| formula | symmetry | method | result |
|---|---|---|---|
| InAg2AsS4 | P1 | r²SCAN | electric field gradient (EFG) Vzz at indium nuclei -11.4 ×10²¹ V/m²; η of the EFG at In 0.83; magnitude of the In quadrupole coupling constant 213 MHz; highest NQR transition frequency for In 33.5 MHz; electric field gradient (EFG) Vzz at arsenic nuclei -15.0 ×10²¹ V/m²; η of the EFG at As 0.09 |
| CaRuGa intermetallic | P4/nmm | r²SCAN | imaginary part of the dielectric constant due to interband transitions at 0.5 eV 6.5; imaginary part of the dielectric constant due to interband transitions at 0.75 eV 6.1; imaginary part of the dielectric constant due to interband transitions at 1 eV 7.0; imaginary part of the dielectric constant due to interband transitions at 1.25 eV 10; imaginary part of the dielectric constant due to interband transitions at 1.5 eV 13; imaginary part of the dielectric constant due to interband transitions at 2 eV 14 |